Simulation summary

When PbS (Fm-3m) is measured, the ionisation energy is 5 eV (photoemission threshold). When a (10$\bar{1}$0)-oriented surface of PbS (lead sulfide) [P6$_3$mc, #186] (7.1 Å slab) is calculated with LDA, the E$_{vac}$ − E$_{VBM}$ is 5.2 eV.
In experiments on the (110) surface of AlSb (F-43m), the ionisation energy is 5.22 eV (single crystal, (110) face, 2e+17 carriers per cm³, 300 K, p-type, photoemission threshold). When a (110)-oriented surface of AlSb (aluminum antimonide) [F$\bar{4}$3m, #216] (17.6 Å slab) is calculated with PBEsol, the E$_{vac}$ − E$_{VBM}$ is 4.9 eV.
When a (10-11) film of CaZn2Sb2 (about 14 Å thick) is calculated with vdW-DF-cx, the E$_{vac}$ − E$_{VBM}$ is 3.9 eV.
When SnGe(11$\bar{2}$0) [P3m1, #156] (d$_{slab}$ = 4.3 Å, hydrogen termination) is calculated with PBE, the E$_{vac}$ − E$_{VBM}$ is 4.9 eV.
When a two-dimensional crystal of Sn$_4$Se$_5$S$_3$ is calculated with RPBE+D3 (remark: doubtful), the E$_{vac}$ − E$_{VBM}$ is 6.2 eV.
In experiments on BaTe (cubic, Fm-3m), the ionisation energy is 4.8 eV (298 K, photoelectric threshold). We ran PBEsol on rock-salt barium telluride(110) (17.5 Å slab) and found that its E$_{vac}$ − E$_{VBM}$ is 4.0 eV.
When the (11-20) Al4As2BiSb surface [No. 160] (8.5 Å slab) is calculated with PBE, the E$_{vac}$ − E$_{VBM}$ is 4.8 eV.
We ran LDA on the (11-20) surface of ZnGeN2 [R3m] (6.4 Å film) and found that its E$_{vac}$ − E$_{VBM}$ is 5.9 eV.